DFT results

HSE06 run on wolframite-type ScNbO4 (P2/c), In substituting for Sc, 1 in 4 finished: ΔE_sub = 5.47 eV
PET-OMat-S (machine-learned potential) run on Ga2Al2P3Sb (Pm, no. 6), point defect Hg_Ga (next to 3 P and 1 Sb), 1 in every 8 substituted finished: ΔE_sub = 1.30 eV
DSH run on 2H-tungsten disulphide (P6_3/mmc, no. 194), point defect Er_W, 1 in every 8 substituted (remark: doubtful: the k-points may have missed a band edge, or a crossing of bands) finished: calculated largest energy gap near the Fermi level = 0.929 eV; vs experiment: undoped WS2 (P63/mmc): band gap 1.32 eV (indirect, bulk)
PBEsol run on Fe2Co (P-3m1, no. 164) finished: Debye temperature from elastic wave velocities = 525.5 K
r²SCAN+rVV10 run on ordered SnS0.5Se0.5 (Pmc2_1, no. 26), free-standing 2D crystal, N = 2 layers (remark: doubtful) finished: VBM depth below vacuum = 4.61 eV
GAM run on Be2Ge2PAs3 (C2) finished: electron effective mass m* = 0.35 m₀
r2SCAN run on Sc3Se2S2(001) (C2/m, no. 12), 12.8 Å thick film finished: surface energy γ = 0.48 J/m2
r2SCAN run on InBiS, point defect Se_S in a sheet, 1 in every 12 substituted finished: unit-cell parameter a = 4.086 angstrom, cell parameter along the b axis = 7.971 angstrom, z_max − z_min of the atomic positions = 3.323 angstrom, average nearest-neighbor distance at the 3-coordinate dopant site = 2.689 angstrom, relative variation of the area per atom = 0.275 %
r2SCAN run on Ni2BiSbAsP (P21) finished: D(E) averaged from about 0.4 eV below to about 0.4 eV above EF = 0.381 states/eV per atom, energy relative to the composition-weighted average of Ni2BiSbAs2 and Ni2BiSbP2 in their P21 forms = 12.80 meV atom⁻¹
CHGNet 0.3.0+D3(BJ) (machine-learned potential) run on SrCaNi4F12 (C2/m) finished: bulk modulus = 56 GPa
PBEsol run on PbSi8C (Cm, no. 8) finished: theoretical density = 3.788 g/cm^3, mean separation ⟨d⟩ between lead and its 4 closest neighbors = 2.583 angstrom
HSE06+D3(BJ) run on Mo3WSeS7 (Cm) finished: calculated band gap = 1.38 eV